Computed values

* diamond cubic Si in Fd-3m, C on Si's site next to a vacancy of Si, charge +1, spin 1/2, about C3v symmetry, nucleus: Si with 1 C at 1.91 Å and 3 Si at 2.38 to 2.41 Å, 1.91 Å from the atom with the most spin, mean of 3 alike: hybrid DFT (HSE06) (remark: sensitive to the k-mesh; the isotropic part lacks core polarization) ²⁹Si principal hyperfine coupling constant (smallest in magnitude) 33.0 MHz, median-magnitude eigenvalue of A(²⁹Si) 33.7 MHz, largest-magnitude principal value of the ²⁹Si hyperfine tensor 35.8 MHz
* surface reaction Rh(CH2CHCH2)3(ads) → Rh(CH2CHCH2)2(ads) + CH2CHCH2(ads) on NH-covered Rh(111) (3.8 NH per nm²), supercell area of 1.57 nm²: harmonic transition-state theory on optB88-vdW//rev-vdW-DF2 (remark: the same calculation in rev-vdW-DF2 missed its lab check on clean surfaces' barriers; any barrier to entering the layer is left out; only an estimate, as no saddle converged; may be too fast, as any rise to the separated fragments isn't counted) base-10 logarithm of the reaction probability per incident gas molecule at 300 °C, if not blocked by the layer 0.0
* F solute atom at the Σ9 (114) symmetric tilt grain boundary about the [1-10] axis in body-centred cubic Mo, one impurity atom per 0.84 nm²: RPBE (remark: the same calculation in r2SCAN missed its lab check) energy change on moving the solute from a substitutional site in bulk Mo to the most stable segregation site -2.52 eV
* the aqueous cleavage of the B-O bond of [BF(OH)2-OH]⁻ by HF, 3 further explicit waters, etchant at 1 mol/L, dissociative path: PBE0-D3(BJ)/SMD//B3LYP-D4 (remark: this method missed its lab check) overall free-energy barrier ΔG‡ (25 °C, largest climb from the reactants or any earlier minimum) 38.2 kJ/mol, log10 of the per-bond transition state theory rate in s⁻¹ at 25 °C in 1 M etchant 6.1
* bare Cu(100), ordered monolayer of the phosphonic acid C18H39O3P (R-PO(OH)2 → RPO3H* + ½ H2, R = octadecyl), 5.26 molecules per nm², 2 per cell: rev-vdW-DF2 (remark: this kind of calculation missed its lab check; such tilts were far too large; a proton has passed between the heads, so the equation gives their average form) mean polar angle of the tail axes w.r.t. the surface normal 26 °
* amorphous SiO2 with 1.4 free OH per nm², ligand transfer O* + Hacac → O-H* + acac*, which hands acac to a top Si atom (originally bonded to 4 O), 1.45 nm² cell: HSE06-D3(BJ)//r²SCAN+rVV10 (remark: not checked against measurements; one patch of a glass that a learned potential made; the site is in a strained three-membered ring; the surface is metastable, as it has a lower form) adsorption energy before reaction (negative if bound) -1.62 eV, reaction energy from the separated reactants to the product -1.20 eV, reaction energy (from the separated reactants to the product, in the surface's lowest form found) -1.56 eV
* wurtzite GaN, F interstitial defect paired with O at the N position, global-minimum configuration found for each charge state: hybrid DFT (HSE06) (remark: not checked against measurements) lowest eigenvalue of the elastic dipole tensor in charge state 0 (positive for lattice expansion) 8.2 eV, intermediate eigenvalue of the elastic dipole tensor in charge state 0 (positive for lattice expansion) 8.2 eV, maximum eigenvalue of the elastic dipole tensor Pij for q = 0 (positive = expansive) 16.5 eV
* cyclo-[C(CH(CH3)2)CHCHC(CH3)(O)CHCH] on Ru(10-15): rev-vdW-DF2 q_ads (Bader) -0.93 e, adsorption-induced work function shift Δφ for a surface area of 1.69 nm² per adsorbate -0.63 eV, wavenumber of the stiffest harmonic adsorbate mode 3014 1/cm
* the third transition state in the aqueous cleavage of the Si-O bond of Si(OH)3-OCH3 (a cluster model of deposited SiO2) by HF2⁻, 3 further explicit waters, etchant at 1 mol/L, associative path; at this point: Si-O breaks: B3LYP-D4/C-PCM Si–O_LG distance (LG: leaving group) 2.198 Å, modulus of the imaginary frequency ωi 105 1/cm
* NiAl in Pm-3m, no. 221, F interstitial defect: RPBE (remark: not checked against measurements) relative formation energy of F (most stable site = 0) under extreme Ni-rich conditions, at which a native defect forms at no energy cost 0.96 eV, relative formation energy of F (most stable site = 0) under extreme Al-rich conditions, at which a native defect forms at no energy cost 1.87 eV, formation energy relative to the most stable F site, at the midpoint of the chemical potential range 1.42 eV
* amorphous Ga-Zn mixed oxide with a molar Ga-to-Zn ratio of 5:1, Ga atom (bonded to 4 O; 3.04 Å from the defect) at an O vacancy (charge +2; the missing O was bonded to 2 Ga and 2 Zn; nearest metals Ga at 2.2 Å, Ga at 2.4 Å, Zn at 2.5 Å, Zn at 2.7 Å and Ga at 3.0 Å): HSE06 on r²SCAN geometries (remark: such values missed their lab check; a learned potential made the glass; includes a lasting rearrangement of the glass; the sign means little, as η is near 1) nuclear quadrupole coupling constant C_Q of ⁷¹Ga 15.3 MHz
* SiHCl3···HN(CH3)2 precursor complex on the gas-phase protolysis pathway to SiCl3N(CH3)2 + H2, total electron spin 0: PW6B95-D3(BJ)//ωB97X-D3(BJ) (remark: not checked against measurements) relative enthalpy at 298 K (vs. separated reactants) -27.7 kJ/mol
* H2O + Cl → HCl + OH reaction with all species adsorbed on Al/Sc-terminated Al3Sc(111): r²SCAN+rVV10//rev-vdW-DF2 (remark: not checked against measurements) energy of reaction with all species adsorbed separately 0.63 eV
* O3 adsorbed on fluorinated rutile TiO2(110) with 5.2 terminal and 5.2 bridging F per nm², molecular adsorption, coverage 0.87 nm⁻²: rev-vdW-DF2//r²SCAN+rVV10 (remark: not checked against measurements; depends on the slab's thickness; the surface is metastable, as it has a lower form) adsorption energy, defined as E(adsorbate/surface) − E(surface) − E(free adsorbate) -0.16 eV
* the reaction Ta(NH2)F3* → Ta(NH2)F2* + F* on N-terminated ε-TaN(10-11): harmonic transition-state theory on rev-vdW-DF2 (remark: this method missed its lab check on barriers) log10 of the rate constant of the forward reaction in s⁻¹ at 200 °C 7.0, log10 of the rate constant of the forward reaction in s⁻¹ at 300 °C 8.2, log10 of the rate constant of the forward reaction in s⁻¹ at 400 °C 9.0, log10(k_rev/s⁻¹) at 300 °C, per site at unit coverages 2.9
* C in Fd-3m, interstitial As, charge +2, 1 unpaired electron, no free-carrier scattering, 1e20 defects/cm³: r²SCAN + T-matrix and Boltzmann transport (remark: this method missed its lab check on dopants that give free carriers; leaves out scattering by the defect's spin or reorientation) κph at 300 K for a 20 nm phonon-boundary scattering length 54.8 W m⁻¹ K⁻¹, κph at 300 K for a 100 nm phonon-boundary scattering length 123 W m⁻¹ K⁻¹, κph at 300 K for a 1000 nm phonon-boundary scattering length 197 W m⁻¹ K⁻¹
* 5-layer-thick MoS2 nanosheet stacked as AbA BcB CaC AbA BcB, site order: bottom to top, uppercase = anion: rev-vdW-DF2 with spin-orbit coupling (remark: not checked against measurements) conduction band minimum at 0.56 of the way along Γ–K relative to the top vacuum level -4.753 eV, CBM weight on layer 1 from the bottom 30 %, CBM weight on layer 2 from the bottom 40 %, CBM weight on layer 3 from the bottom 22 %, CBM weight on layer 4 from the bottom 7 %, CBM weight on layer 5 from the bottom 1 %
* neutral Fe atom interacting with a neutral Bi atom in vacuum, stationary Bi atom bombarded by Fe at the stated lab energy, classical treatment, repulsive wall only, lowest state found: scalar-relativistic r²SCAN (remark: not checked against measurements) nuclear stopping cross section per target atom at a projectile energy of 127 eV 204 eV Å², nuclear stopping cross section per target atom at a projectile energy of 380 eV 387 eV Å², nuclear stopping cross section per target atom at a projectile energy of 1267 eV 711 eV Å², nuclear stopping cross section per target atom at a projectile energy of 3802 eV 1170 eV Å²
* InGaZnO4 in a low-density amorphous state at 4.75 g/cm³, O atom (bonded to 2 Ga and 1 Zn; 3.48 Å from the defect) at interstitial H (charge -1; as a hydroxyl; nearest metals Zn at 2.3 Å, In at 2.6 Å, In at 2.7 Å, In at 2.8 Å and Ga at 2.9 Å): LAK on r²SCAN geometries (remark: such values missed their lab check; a learned potential made the glass; metals trap two of the electrons, and in HSE06 such forms are almost never as stable as charge +1; includes a lasting rearrangement of the glass; the sign means little, as η is near 1) nuclear quadrupole coupling constant C_Q of ¹⁷O -4.81 MHz
* amorphous mixed oxide of indium, gallium and zinc in the atomic proportions 1:3:2, O atom (bonded to 2 In and 1 Zn; 2.98 Å from the defect) at an O vacancy (charge +2; the missing O was bonded to 2 Ga and 1 Zn; nearest metals Ga at 2.3 Å, Zn at 2.7 Å, Ga at 3.2 Å, Ga at 3.4 Å and Zn at 3.5 Å): DFT (r2SCAN) (remark: such values missed their lab check; a learned potential made the glass) nuclear quadrupole coupling constant C_Q of ¹⁷O 4.44 MHz, η (EFG) 0.15
* the aqueous cleavage of the Si-Ge bond of SiH2(GeH3)-GeH3 (a cluster model of SiGe) by HF with H3O⁺, 3 further explicit waters, etchant at 1 mol/L, its parts already together, direct path with no adduct: r²SCAN-D4/SMD//B3LYP-D4 (remark: this method missed its lab check; ωB97M-V's barriers for Ge and SiGe are far above those from measured etch rates) overall free-energy barrier ΔG‡ (25 °C, largest climb from the reactants or any earlier minimum) 126.7 kJ/mol, log10 of the per-bond transition state theory rate in s⁻¹ at 25 °C with 1 M preformed etchant complex -9.4
* vacancy-compensated Cd-doped Pca2₁ ZrO2, Cd on 3.12% of cation sites and vacancies on 1.56% of O sites, no applied stress, one SQS realization with cell contents Zr31CdO63: hybrid DFT (HSE06) mean static dielectric constant at fixed strain 24.7, static dielectric tensor component ε11 at fixed strain, with 1 along the long axis a 21.0, constant-strain static dielectric constant, b-axis component 26.1, ε33^S (static, polar axis c) 26.9
* pseudomorphic Ru on Re(0001): DFT (PBEsol) (remark: the same calculation in r2SCAN+rVV10 missed its lab check on wetting) incremental formation energy per atom of layer 1 vs. unstrained bulk metal (negative values indicate wetting) -0.29 eV, layer 2 addition energy per atom, relative to the equilibrium bulk metal 0.30 eV, layer 3 addition energy per atom, relative to the equilibrium bulk metal 0.02 eV, γ(1 ML/substrate) − γ(bare substrate), with μ_metal = E_bulk -0.72 J m-2, −E_ads per atom for the first monolayer, relative to free atoms (positive = bound) 8.06 eV, energy per atom for the first ML to go subsurface, under the outermost substrate layer 0.27 eV
* BAs in F-43m, 90° Shockley partial, Burgers vector 1/6⟨112⟩, line along ⟨110⟩, glide plane (111), core structure: glide set, with the single-period reconstruction, dipole array with cores 16 Å apart: DFT (r2SCAN) (remark: not checked against measurements) coefficient of ln(R/rc) in the elastic energy per unit length 0.298 eV/Å, average excess volume per unit length of the As-core and B-core dislocations 0.8 Å³/Å
* clean NiSi(010) (Pnma setting, b the shortest axis), Cl atom (bonded to Mo, and to Ni of the surface) of intact adsorbed MoO2Cl2, adsorbate coverage of 0.89 per nm²: PBEsol ΔSCF on r²SCAN+rVV10 geometries (remark: not checked against measurements; the thin slab distorts; the surface is metastable, as it has a lower form) BE(Cl 2p3/2) + Φ(adsorbate-free surface) − BE(Cl 2p3/2, Cl bonded to Mo in MoO2Cl2 gas) -3.15 eV
* monoclinic HfO2 in P21/c, interstitial Co, net spin 2 μB at charge +3 and 1 μB at charge +2: HSE06 + one-dimensional multiphonon theory (remark: the host also self-traps holes; the repulsion is overstated; such values missed their lab check badly, and real capture can be far faster) direct NMP hole capture cross section, 300 K, charge state +2 3.7e-20 cm², direct NMP hole capture cross section, 150 K, charge state +2 1e-21 cm², direct NMP hole capture cross section, 450 K, charge state +2 1.9e-19 cm², hole capture coefficient Cp at 300 K by direct multiphonon capture, initial charge state +2 2.5e-13 cm³/s, Ea of the hole-capture cross-section σp(T) around 300 K (initial charge state q = +2) 0.12 eV
* clean Ir(111) surface, C atom (bonded to O and Co, and to 3 Ir of the surface) of intact adsorbed CoCp(CO)2, adsorbate coverage of 0.98 per nm²: r²SCAN+rVV10 (remark: partly dissociated, with a bond stretched by over 18%; at best metastable, as a reacted form is lower) carbon–oxygen bond length 1.27 Å, carbon–cobalt bond length 1.93 Å, shortest C–Ir_surf bond distance 2.11 Å, longest adsorbate–surface C–Ir bond 2.53 Å, vertical position with respect to the top non-H surface atom prior to adsorption 1.6 Å
* RuO2(110)-supported Ir_4 cluster (bare support), lowest-energy structure found, unreacted with the surface: r²SCAN+rVV10 (remark: this method missed its lab check; rests on an intact structure that is metastable against reacting with the surface; the slab's magnetism may be an artefact) island binding energy per atom with respect to well-separated adatoms (> 0 if bound) 1.66 eV, ΔE for detaching one adatom to infinite separation on the surface 3.11 eV, energy required to break up into separate 2- and 2-atom clusters on the surface 3.65 eV
* Al substituting for Zn, with H added, near the a-Al2O3/a-InGaZn4O7 interface, at a depth of 0.1 Å in amorphous InGaZn4O7 from interface 1: HISS (remark: one site in one model; the passivant doesn't stay bonded at the defect; its depth differs with its charge; not checked against measurements) passivation reaction energy at the midgap Fermi level of amorphous InGaZn4O7, chemical potential set by H2 molecules (negative if exothermic) -1.66 eV
* Rh substituting for Al at the coincidence interface of RhAl(110) with O-terminated α-quartz SiO2(0001), most stable site, one antisite atom per 1.25 nm², matched at 10:6 surface cells, rotated by 0°, SiO2 strained by 0.9% and -1.1%: DFT (r2SCAN) (remark: an idealized interface, with no sites tried inside the SiO2; the partner has distorted) shortest Rh-O bond length at the antisite atom 2.04 Å, minimum Rh-Rh interatomic distance measured from the antisite atom 2.60 Å, shortest Rh-Al bond length at the antisite atom 2.79 Å, net Bader charge of the antisite Rh 0.06 e, local magnetic moment (Hirshfeld) on the Rh antisite atom 0.00 μB, V_Voronoi of the Rh antisite atom 13.5 Å³
* dissociative electron attachment to gas-phase AlCl2(NSi2H6) yielding Cl⁻ and AlCl(NSi2H6): B2GP-PLYP-D3(BJ)//ωB97X-D3(BJ) (remark: not checked against measurements) thermochemical threshold Eth(0 K) 1.48 eV
* an O vacancy near the interface of amorphous HfO2 on amorphous In2O3, 1.6 Å into the amorphous In2O3 from interface 2, total charge +1, reaction: H in the O vacancy → the vacancy + H on a nearby anion: r²SCAN + transition-state theory with a kT/h prefactor (remark: one path at one site in one model; may include a change elsewhere in the stack; not checked against measurements) order of magnitude, log10(k/s⁻¹), of the forward rate with zero-point vibrational energy correction at 125 °C -0.9, order of magnitude, log10(k/s⁻¹), of the forward rate with zero-point vibrational energy correction at 400 °C 5.0